First-principles data

compound  symmetry  theory  theoretical electronic band gap [eV]
CaCsH₃O₃  #161  DFT (r2SCAN)  5.06